Crystal, Symmetry, Functional, Result
augelite (Al₂PO₇H₃), -, HSE06 hybrid DFT, computed Eg^dir 7.40 eV
Ni2GaO4, Imma, HSE06 hybrid DFT, computed Eg^dir 0.93 eV; calculated density 6.07 g/cm³; ΔE vs. competing phases 47 meV per atom